Calculated properties

According to a photodiode's simulation (drift-diffusion, with HSE06's gap and AMSET on r²SCAN's bands), HfSnO4 in P2/c (wavelength: 193, thickness: 1200, diameter: 40, bias: 3, gap: HSE06, bands: semilocal) has a QE at 193 nm of 100 % and a J_sat of 2274.3 A/cm².